Computed values

rev-vdW-DF2 run on the reaction Hacac* → acac* + H* on Mo(110), Hacac: acetylacetone (enol), acac: acetylacetonate (remark: not checked against measurements) finished: Δ_rE for separately adsorbed species = -1.23 eV
r2SCAN+rVV10//rev-vdW-DF2 run on surface reaction CH3C(C)CC(CH)CH2_ads → CH2C(C)CC(CH)CH2_ads + H_ads on single-crystal Ru(10-15) (remark: not checked against measurements) finished: Δ_rE for separately adsorbed species = -0.49 eV